DFT results

Formula & Space group & Theory & Result \\
\hline
Ba2Sr3Zn2 & Cmmm & r2SCAN meta-GGA & average net Bader charge per Ba atom 0.74 e; average net Bader charge per Sr atom 0.65 e; average net Bader charge per Zn atom -1.71 e \\
C9H14N2O2S & P-1 & r²SCAN+rVV10 & average net Bader charge per C atom 0.40 e; average net Bader charge per H atom 0.11 e; average net Bader charge per O atom -1.20 e; average net Bader charge per N atom -1.31 e; average net Bader charge per S atom -0.05 e \\
trigonal Ca3ZnGe5O14 & No. 150 & r2SCAN meta-GGA & average net Bader charge per Ca atom 1.66 e; average net Bader charge per Zn atom 1.39 e; average net Bader charge per Ge atom 2.45 e; average net Bader charge per O atom -1.33 e \\
C4H6CdO2S4 & C2/c & r²SCAN+rVV10 & average net Bader charge per Cd atom 1.02 e; average net Bader charge per H atom 0.08 e; average net Bader charge per C atom 0.29 e; average net Bader charge per O atom -1.13 e; average net Bader charge per S atom -0.09 e \\
hexagonal AgRhSe2 & No. 194 & r2SCAN meta-GGA & average net Bader charge per Ag atom 0.24 e; average net Bader charge per Rh atom 0.38 e; average net Bader charge per Se atom -0.31 e \\
hexagonal YbRu2 & No. 194 & r2SCAN meta-GGA & average net Bader charge per Yb atom 1.39 e; average net Bader charge per Ru atom -0.70 e \\
monoclinic NbNi6Cu5 & No. 10 & r2SCAN meta-GGA & average net Bader charge per Nb atom 1.22 e; average net Bader charge per Ni atom -0.18 e; average net Bader charge per Cu atom -0.02 e \\
monoclinic Na2CdThS4 & No. 10 & r2SCAN meta-GGA & average net Bader charge per Na atom 0.87 e; average net Bader charge per Cd atom 1.00 e; average net Bader charge per Th atom 2.37 e; average net Bader charge per S atom -1.28 e \\